ordered Hf0.5Zr0.5O2 [#15] was studied in rev-vdW-DF2, where its energy relative to the Pmmn order equals -1.650 meV/atom.
Within SCAN, Zr2CN [#69] (remark: doubtful: it includes the strain energy of another functional's geometry) is found to have an energy relative to the Pmmn order of -0.344 meV/atom.